formula; space group; system; theory; Seebeck coefficient α from AMSET at a p-type doping level of 10²¹ cm⁻³ and 600 K [uV/K]
RbK2P; Fm-3m; temperature: 600, carriers: holes, doping: 21; AMSET in r2SCAN with spin-orbit coupling; 226